First-principles data

Si0.5Ge0.5(100)-(2×1) with one H on each dimer atom, then O added at 3.3 per nm², recoil ejection of SiH from the surface, centre-of-mass kick of 15.58 eV on SiH along the outward normal, anchored by 1 Si-Ge and 2 Si-O bonds, Si lying 1.36 Å under the highest atom, 1.22 nm² cell, 0 K, one trajectory by r²SCAN molecular dynamics → atomic-sphere magnetic moment of the SiH group at t = 66.25 fs 0.17 Bohr magnetons, atomic-sphere magnetic moment of the SiH group at t = 86.55 fs 0.23 Bohr magnetons